- Hf3ZrBi2P2 (space group P3m1): PET-OMat-S (machine-learned potential) VRH shear modulus G 52.26 GPa, polycrystalline Young's modulus (Hill) 135.4 GPa, elastic constant C11 155.5 GPa, elastic constant C12 82.21 GPa, elastic constant C13 85.72 GPa, elastic constant C33 179.3 GPa
- Pb3As2O8 (space group C2/m): HSE06 theoretical smallest direct gap 4.548 eV
- TaMoIr2Co4 (space group Cmmm), -0.75% uniaxial strain along [001]: PBEsol (remark: doubtful) net magnetic moment μ 0.06 μ_B/atom
- tetragonal Cd3LaZr2 (space group P4/mmm), on the lattice of Mg3LaZr2: r²SCAN mean distance to the closest neighbouring atom 3.163 angstrom, mean distance between the cadmium site and the 12 closest atoms 3.264 angstrom